DFT results

Task: estimate the r2SCAN-D4//PBE0-D3(BJ) result for the gas-phase reaction SnH2Et2 → SnHEt2 + H.
Answer: BDE_298 304.9 kJ mol⁻¹

Task: estimate the ωB97M(2)//PBE0-D3(BJ) result for the gas-phase reaction ReCp(CO)2(PMe3) → ReCp(CO)(PMe3) + CO (remark: not checked against measurements; a ground state's spin is unsure).
Answer: BDE_298 312.4 kJ mol⁻¹

Task: estimate the PBE0-D3(BJ) result for the gas-phase reaction ZrCl3I → ZrCl2I + Cl (remark: not checked against measurements).
Answer: BDE_298 472.5 kJ mol⁻¹ and entropy of reaction at 298 K and 1 bar 142 J/(mol K)

Q: What does PBE0-D3(BJ) give for the gas-phase reaction Ru(MeCp)(dmpd) → Ru(dmpd) + MeCp (dmpd: 2,4-dimethylpentadienyl) (remark: not checked against measurements)?
A: The BDE_298 is 509.0 kJ mol⁻¹ and the entropy of reaction at 298 K and 1 bar is 230 J/(mol K).

Q: What does CCSD(T)//PBE0-D3(BJ) give for the gas-phase reaction LaCp2(iBu) → LaCp2 + iBu (remark: not checked against measurements; a large T1 diagnostic)?
A: The BDE_298 is 271.8 kJ mol⁻¹.

Q: What does ωB97M(2)//PBE0-D3(BJ) give for the gas-phase reaction Zr(NHMe)(OMe)3 → Zr(OMe)3 + NHMe (remark: not checked against measurements)?
A: The BDE_298 is 374.5 kJ mol⁻¹.

Task: estimate the r2SCAN-D4//PBE0-D3(BJ) result for the gas-phase reaction SnH3(CF3) → SnH3 + CF3.
Answer: BDE_298 252.3 kJ mol⁻¹

Task: estimate the r2SCAN-D4//PBE0-D3(BJ) result for the gas-phase reaction CoCl2(OH2) → CoCl2 + H2O (remark: this method missed its lab check).
Answer: BDE_298 63.5 kJ mol⁻¹

Task: estimate the r2SCAN-D4//PBE0-D3(BJ) result for the gas-phase reaction GaCl2I → GaClI + Cl (remark: not checked against measurements).
Answer: BDE_298 387.0 kJ mol⁻¹

Q: What does CCSD(T)//PBE0-D3(BJ) give for the gas-phase reaction ZrPhCl3 → ZrCl3 + Ph (remark: not checked against measurements)?
A: The BDE_298 is 335.8 kJ mol⁻¹.

Task: estimate the CCSD(T)//PBE0-D3(BJ) result for the gas-phase reaction AuCl(CNMe) → AuCl + CNMe (CNMe: methyl isocyanide).
Answer: BDE_298 262.4 kJ mol⁻¹

Task: estimate the CCSD(T)//PBE0-D3(BJ) result for the gas-phase reaction TiCl4(NH2Me) → TiCl4 + MeNH2 (remark: not checked against measurements).
Answer: BDE_298 82.3 kJ mol⁻¹

Task: estimate the r2SCAN-D4//PBE0-D3(BJ) result for the gas-phase reaction Sn(NMe2)3 → Sn(NMe2)2 + NMe2 (remark: not checked against measurements).
Answer: BDE_298 87.0 kJ mol⁻¹

Task: estimate the ωB97M-V//PBE0-D3(BJ) result for the gas-phase reaction ScCl2(OtBu) → ScCl2 + OtBu (remark: not checked against measurements; unsure, as CCSD(T) disagrees).
Answer: BDE_298 488.5 kJ mol⁻¹, ΔG_rxn at 298 K and 1 bar 441 kJ mol⁻¹, ΔG_rxn at 500 K and 1 bar 406 kJ mol⁻¹ and ΔG_rxn at 700 K and 1 bar 371 kJ mol⁻¹

Task: estimate the PBE0-D3(BJ) result for the gas-phase reaction AlMe2I → AlMe2 + I (remark: not checked against measurements).
Answer: BDE_298 354.6 kJ mol⁻¹ and entropy of reaction at 298 K and 1 bar 121 J/(mol K)

Q: What does ωB97M(2)//PBE0-D3(BJ) give for the gas-phase reaction Ga(NEt2)3 → Ga(NEt2)2 + NEt2 (remark: not checked against measurements)?
A: The BDE_298 is 316.0 kJ mol⁻¹.